Calculated properties

formula	space group	system	theory	remark	result
Si	-	fluorine–arsenic defect pair (F_i–As_Si), charge +1, spin 1/2, about Cs symmetry, nucleus: As with 4 Si at 2.39 to 2.42 Å, part of the defect, 2.4 Å from the atom with the most spin	r²SCAN on HSE06 geometries	this charge is never the stable one; probably depends on the cell's size; the isotropic part lacks core polarization; in a test radical the isotropic part was over 25% off the all-electron value	isotropic part of the ⁷⁵As hyperfine interaction 456 MHz; ⁷⁵As anisotropic hyperfine constant b (A∥ = a + 2b) 8.33 MHz
reaction Mo((CH3)3CNH)((CH3)3CN)(NH2)* → Mo((CH3)3CNH2)((CH3)3CN)(NH)* on Mo/N-terminated β-Mo2N(001)	-	-	r²SCAN+rVV10//rev-vdW-DF2	this method puts whole depositions too far uphill; the program warned about an electronic state	energy change of the surface reaction, each species adsorbed on its own 0.94 eV
2H-WSe2	-	magnesium substitutional on tungsten (Mg_W)	DFT-HSE06	-	trap level Et − Ev (0/1−) 0.31 eV; trap depth Ec − Et (0/1−) 1.20 eV; trap level Et − Ev (1−/2−) 1.12 eV; trap depth Ec − Et (1−/2−) 0.39 eV
breakup of surface-bound B2 into 2 adsorbed B on Al3Ta(110) terminated by Al	-	-	rev-vdW-DF2	-	length of the breaking B-B bond at the TS 2.84 angstrom; TS imaginary mode frequency with a frozen slab (absolute value) 129 cm^-1; net atomic Bader charges summed over the adsorbate in the transition state -3.69 e; ZPE correction to the forward barrier -0.06 eV
Al3Sc	Pm-3m	antisite mixing between the sublattices, degree of long-range order η = 0.90, 1 for perfect order, 0 for a random alloy	r²SCAN on PBEsol geometries	-	density of states at the Fermi level 0.38 states/(eV atom); energy per atom relative to the perfect crystal 0.065 eV atom⁻¹
silicon at the Σ7 (21-30)[0001] symmetric tilt grain boundary in hcp ruthenium	-	solute concentration at the boundary of 1 atom/0.61 nm²	DFT-PBEsol	the same calculation in r2SCAN missed its lab check	segregation energy at the most stable site, relative to a substitutional site in bulk Ru (negative = favorable segregation) -1.42 eV
HfZrO4	Pc	cobalt substitutional on hafnium (Co_Hf), overall spin moment 3 μB when the defect charge is -2, 2 μB when it is -3	DFT-HSE06	the host also self-traps holes; such values missed their lab check	FWHM at 0 K of the luminescence from hole capture by a centre of charge -3 0.49 eV
ZnO (P63mc) at a doping level of 2.6×10²¹ cm⁻³ (6.25% substitution of Zn by Sr)	-	neutral dopants on a regular lattice, r2SCAN cell of the dopant-free crystal, SOC off	HSE06 on r²SCAN geometries	not checked against measurements	rms electron–impurity matrix element times supercell volume at momentum transfer 0.60 Å⁻¹, 1.05 eV from the band edge 67 eV Å³
(OH + H)/Si0.5Ge0.5(100) (one Si–OH and one Ge–H per dimer, alternate sides of the row)	-	etch step (*Ge)(*GeH)(*Si)Si(OH) + H2O(g) + H2O(g) → (*Ge)(*GeH)Si(OH)2 + *SiH + H2O(g) (H2O breaking the Si-Si back bond, with a second H2O as the proton's relay), reactant geometry at Si: r(Si–O) = 1.66, r(Si–Si) = 2.36, r(Si–Ge) = 2.40 and 2.47 Å, scissile bond 2.36 Å, A_cell = 1.22 nm²	r²SCAN+rVV10	one random arrangement of the alloy	transition-state shift in the cell's outward dipole moment, referenced to the surface before the step 0.40 e Å; outward dipole difference per cell, μ_final − μ_initial, between the surfaces after and before the step, with any gaseous product desorbed 0.11 e Å
diamond (C)	-	iron on a lattice site (Fe_C), Δμi = 0 for all elements, relative to the elemental phases	r²SCAN with HSE06 band edges	not converged with the cell's size; not checked against measurements	E_form (EF at midgap) 6.32 eV; ground-state defect charge for EF − EV = Eg/2 0.00 e
oxygen vacancy with 2 neighboring O replaced by 2 N near the interface between amorphous SiO2 and amorphous InGaZnO4 (model 2)	-	at a depth of 1.3 Å in amorphous InGaZnO4 from interface 2	TASK	one site in one model; a metastable level in HSE06; the glass itself may hold the carrier; the same calculation in HSE06 missed its lab check	(+2/+1) charge transition level above the VBM of amorphous InGaZnO4 0.27 eV; (+1/0) charge transition level above the VBM of amorphous InGaZnO4 0.70 eV
amorphous InGaZnO4	-	O atom (bonded to 2 In, 1 Ga and 1 Zn; 3.01 Å from the defect) at an O vacancy (charge 0; the missing O was bonded to 3 In; nearest metals In at 1.7 Å, In at 1.8 Å, In at 2.1 Å, Zn at 3.1 Å and In at 3.2 Å)	HSE06 on r²SCAN geometries	such values missed their lab check; a learned potential made the glass	¹⁷O quadrupole coupling constant (C_Q) 2.76 MHz
InP	-	oxygen substitutional on phosphorus (O_P)	DFT-HSE06	this method missed its lab check	most positive stable charge state 1 e
the gas-phase dissociative ionization e⁻ + TiCl(OEt) → Ti(OEt) + Cl⁺ + 2 e⁻	-	-	r²SCAN-D4//ωB97X-D3(BJ)	not checked against measurements; a ground state's spin is unsure	reaction threshold energy from thermochemistry at 0 K 18.33 eV
reaction TiCl4(g) + 13/3 Al(CH3)3(g) + 13/2 H2(g) → Al3Ti(s) + 4/3 AlCl3(g) + 13 CH4(g)	-	-	ωB97M(2) with measured sublimation enthalpies and rev-vdW-DF2's formation energy of the solid	the same calculation in ωB97M-V missed its lab check	ΔrH(298 K) -9.14 eV
the gas-phase dissociation SnMe(OH)3⁻ → SnMe(OH)2⁻ + OH	-	-	ωB97M-V//ωB97X-D3(BJ)	not checked against measurements	dissociation energy at 0 K 2.07 eV
SiBr2 adsorbed on Si-terminated NbSi2(10-12)	-	-	RPBE//rev-vdW-DF2	the same calculation in rev-vdW-DF2 missed its lab check	adsorption energy E_ads (negative = bound) -1.28 eV; formation energy taking HBr(g), SiH4(g) and H2(g) as reference states -1.42 eV
NH3 adspecies on the Si-terminated (011) surface of IrSi (cell axes b < a < c)	-	-	r²SCAN+rVV10//rev-vdW-DF2	the same calculation in rev-vdW-DF2 missed its lab check on binding energies	adsorption Gibbs free energy ΔG_ads(T, p) at T = 200 °C and p = 10 Pa, harmonic approximation -0.33 eV; adsorption Gibbs free energy ΔG_ads(T, p) at T = 300 °C and p = 10 Pa, harmonic approximation -0.11 eV; adsorption Gibbs free energy ΔG_ads(T, p) at T = 400 °C and p = 10 Pa, harmonic approximation 0.11 eV
splitting of chemisorbed MoO2I2 into adsorbed MoOI2 and an oxygen adatom on Si-terminated Mo3Si(110)	-	-	RPBE//rev-vdW-DF2	this method puts whole depositions too far uphill	energy change of the surface reaction, each species adsorbed on its own -0.04 eV
α-cristobalite SiO2(101) with 4.9 single silanols per nm²	-	N atom (in C4H11N2, which has no bond to the surface; bonded to H and 2 C; donating an H bond to O; N-C 1.32 to 1.46 Å) of reacted N,N'-dimethylacetamidine (turned into C4H11N2 (with H from the slab, with no bond to the surface)), coverage 0.61 per nm²	r²SCAN+rVV10	other products may be lower	d(N–H) 1.07 angstrom; H···O distance of the donated hydrogen bond 1.62 angstrom; vertical distance above the highest heavy atom of the adsorbate-free surface 1.4 angstrom
aqueous [Ni(C6H5N3)(H2O)5]²⁺	-	octahedral, triplet, ligand bound by 1 ring N, protonated at ring N; ligand, in any protonation state: benzotriazole	ωB97M-V/SMD//B3LYP-D4 with no outer waters	-	Ni IAO atomic charge 1.39 e; intrinsic atomic orbital charge on the benzotriazole ligand 0.14 e; mean IAO charge of the aqua ligands 0.09 e; charge of the most positive hydrogen atom in the intrinsic atomic orbital basis 0.435 e; integrated spin density on Ni 1.77
(001)Si/SiO2 structure (model no. 2)	-	Si atom (bonded to 1 H at 1.58 Å, 1 O at 1.63 Å and 2 Si at 2.34 to 2.37 Å; bonded to the added H; 2.4 Å into the Si from the interface) at interstitial H (charge +1; 1.9 Å into the Si from the interface) in a stack	DFT-HSE06	one small model of the interface	q_IAO(Si) in the ground state 0.74 e
Al0.67Sc0.33N:Mg,Hf (2.08 and 2.08 cat%, respectively), layered hexagonal structure with the layers fixed flat	-	relaxed lattice parameters and positions (zero stress), one Al30Sc16HfMgN48 SQS, no configurational averaging	DFT-PBEsol	not checked against measurements	relative energy with respect to the wurtzite phase 29.3 meV per formula unit
TiN/Al0.67Sc0.33N/TiN stack in short circuit ((0001)-oriented wurtzite film, Ti-terminated (111) electrodes)	-	8 cation planes thick, ordered alloy with zigzag chains of the rarer cation, rock-salt TiN strained to fit the film, abrupt single-domain model, with 1/3 N removed for each outermost cation at its top interface, polarized away from the top interface	RPBE on r²SCAN+rVV10 geometries	the same calculation in HSE06 missed its lab check; the electrode is strained by up to 5.6%	electron SBH at the interface on the tail side of the polarization vector 0.36 eV; electron barrier height for polarization directed toward the interface 1.65 eV; depth of the valence-band maximum below the electrode Fermi level (P away from the interface) 2.69 eV; hole Schottky barrier height with polarization pointing toward the interface 1.40 eV